Computed values

Compound & Space group & Case & Theory & Remark & Lowest q = 0 optical phonon frequency ν$_{opt}$ (minus sign if imaginary) [cm-1] \\
\hline
WMoIrRh & Pmmm & - & PET-OMat-S (machine-learned potential) & - & 103.7 \\
K$_{4}$Na$_{2}$AsBi & P$\bar{6}$m2, #187 & - & DFT-PBEsol & - & 41.64 \\
FeCu4S4 & I-42m & +3% uniaxial strain along [001], other dimensions held & DFT-r2SCAN & - & 86.28 \\
GaCl$_{2}$I & C2/m, #12 & at 6 gigapascals & rVV10 & doubtful: it relaxed to a cell whose proportions differ from the given one's by over 8% & -31.78 \\
Sc$_{2}$TiMnAu$_{8}$ & I4/mmm, #139 & - & DFT-r2SCAN & - & 47.35 \\
Ca$_{2}$HfZrSbP$_{3}$ & Pm, #6 & at 4 gigapascals & DFT-r2SCAN & - & 87.79 \\
MoCu$_{2}$Ni & P4/mmm, #123 & - & MACE-MPA-0 (machine-learned potential) & doubtful: it relaxed to a cell whose proportions differ from the given one's by over 8% & 29.71 \\
Sc$_{2}$HfN$_{3}$ & I4/mmm, #139 & - & DFT-r2SCAN & - & 180.3 \\